* Co$_{8}$N [Fm-3m, #225]: MACE-MPA-0 (machine-learned potential) average volume per atom 10 Å³ per atom